DFT results

r2SCAN+rVV10 gives the (310) face of O4TiV2 (space group Fd-3m, #227) an ionization potential of 3.57 eV.